KScO2(11-20) [P63/mmc], film 4.8 angstroms in thickness / DFT (LDA) / valence band maximum below the vacuum level: 3.63 eV
W2RuSe4 [P-1], (100) surface, 13.1 Å film / DFT-r2SCAN / valence band maximum below the vacuum level: 5.01 eV
Cd6Se5Te(10-10) [P31m], film 19.6 angstroms in thickness / N12 / valence band maximum below the vacuum level: 5.35 eV
ordered Hf0.75Ti0.25S0.75Se1.25, atomically thin sheet / vdW-DF-cx / valence band maximum below the vacuum level: 5.84 eV